Computed values

At the r²SCAN+rVV10 level, the reaction [C2F3O2]* + Mo(CO)6 → [C2F3O2]Mo(CO)5* + CO at a full inhibitor layer of CF3COOH (bound by CF3COOH + NH2* → C2O2F3* + NH3; 3.4 per nm²) on amorphous Si₃N₄ with surface densities of 4.3 NH₂ and 4.3 NH per nm² (simulation cell cross-section 1.16 nm²) (remark: one patch of a glass that a learned potential made; the slab has a lower form) shows a d(Mo–O) of the reacting pair at the TS of 2.70 Å and a d(Mo–C) of the reacting pair at the TS of 2.85 Å.
According to r²SCAN+rVV10, the reaction [C2H3O2]* + Mo(CO)6 → [C2H3O2]Mo(CO)5* + CO at a full inhibitor layer of acetic acid (bound by AcOH + OH* → C2H3O2* + H2O; 5.4 per nm²), less one molecule per cell, on amorphous Al₂O₃ with 7.2 OH/nm² (simulation cell cross-section 1.11 nm²) (remark: one patch of a glass that a learned potential made; the reference layer relaxed to a lower form; the slab has a lower form) has a d(Mo–O) of the reacting pair at the TS of 2.61 Å and a d(Mo–C) of the reacting pair at the TS of 2.70 Å.